Computed values

We ran PBE on the point defect Pb_{Al} in a sheet of MgAl2H8 (magnesium aluminum hydride) (1 in every 8 substituted) (remark: doubtful: the moment doesn't fit the electron count, so bands are partly filled on this k-mesh) and found that its net spin moment of the cell is 0.506 μB and its largest spin moment on one atom is 0.076 μB.

We ran RPBE on Te substituting for I in Rb3CsCl3I in Pm-3m (1 in 4) and found that its net spin moment of the cell is 1 μB and its largest spin moment on one atom is 0.802 μB.

We ran vdW-DF-cx on the point defect Cd_{In} in ordered In0.5Ga0.5S in P-6m2, #187 (with 25% cadmium) (remark: doubtful) and found that its net spin moment of the cell is 0.156 μB and its largest spin moment on one atom is 0.045 μB.

When the point defect Br_{S} (site 2 of 3) in SnHfS3Se in P3m1, #156 (1 in every 12 substituted) is calculated with r2SCAN0 (remark: doubtful), the net spin moment of the cell is 0.500 μB and the largest spin moment on one atom is 0.062 μB.

When Si substituting for Ga (site 3 of 4) in Ga4Se3S in P3m1 (25% Si) is calculated with PBE+D3(BJ) (remark: doubtful), the net spin moment of the cell is 0.124 μB and the largest spin moment on one atom is 0.021 μB.

When the point defect N_{O} (site 8 of 8) in VS2O8 in R3, #146 (1 in every 24 substituted) is calculated with revPBE, the net spin moment of the cell is 2 μB and the largest spin moment on one atom is 0.989 μB.

When the point defect V_{O}^0 in H2NiO2 in P-3m1, #164 (biaxial ε_∥ = +0.75% on (0001), 45 atoms/cell) is calculated with rev-vdW-DF2, the net spin moment of the cell is 18 μB and the largest spin moment on one atom is 1.597 μB.

When the point defect V_{Al}^0 in ordered In1.5Al0.5O3 in R3, #146 (40 atoms/cell) is calculated with PBEsol, the net spin moment of the cell is 3 μB and the largest spin moment on one atom is 0.375 μB.

When Al substituting for Si in β-Si3N4 in P63/m (1 in 12) is calculated with PBE+D3(BJ) (remark: doubtful: the moment doesn't fit the electron count, so bands are partly filled on this k-mesh), the net spin moment of the cell is 0.737 μB and the largest spin moment on one atom is 0.069 μB.

We ran PBE on the point defect V_{Zn}^0 in ordered Mg0.75Zn0.25O in R-3m, #166 (32 atoms/cell) and found that its net spin moment of the cell is 2 μB and its largest spin moment on one atom is 0.223 μB.

We ran B3LYP on Mg substituting for Al (site 1 of 3) in InGa2Al3N6 in P3m1 (11.1% Mg) (remark: doubtful) and found that its net spin moment of the cell is 0.500 μB and its largest spin moment on one atom is 0.114 μB.

When a neutral Zn vacancy in spinel ZnGa2O4 in Fd-3m (28-atom cell) is calculated with PBEsol, the net spin moment of the cell is 2 μB and the largest spin moment on one atom is 0.380 μB.

We ran PBE on the point defect S_{P} (site 2 of 4) in Al3P2As in Cm, #8 (with 12.5% sulfur) (remark: doubtful) and found that its net spin moment of the cell is 0.113 μB and its largest spin moment on one atom is 0.005 μB.

When a neutral Sc vacancy (site 1 of 2) in Sc2YAlO6 in Cm (30-atom cell) is calculated with PBEsol (remark: doubtful: the moment doesn't fit the electron count, so bands are partly filled on this k-mesh), the net spin moment of the cell is 1.754 μB and the largest spin moment on one atom is 0.361 μB.

We ran PBEsol on the point defect H_{i}^0 in TiZrHfGeO8 in I-4, #82 (24 atoms/cell) (remark: doubtful) and found that its net spin moment of the cell is 0.999 μB and its largest spin moment on one atom is 0.416 μB.

We ran LDA on the point defect Zn_{In} in ordered Mg0.5Cd0.5In2S4 in F-43m, #216 (with 12.5% zinc) (remark: doubtful: the moment doesn't fit the electron count, so bands are partly filled on this k-mesh) and found that its net spin moment of the cell is 0.813 μB and its largest spin moment on one atom is 0.058 μB.